Simulation summary

Formula	Case	Theory	Remark	Lowest segregation energy relative to an interstitial site in bulk IrAl (negative = favored) [eV]
O interstitial solute at the Sigma 3 (111) symmetric tilt grain boundary with [1-10] tilt axis in CsCl-type IrAl	one solute atom per 0.62 nm²	RPBE	not checked against measurements	-2.23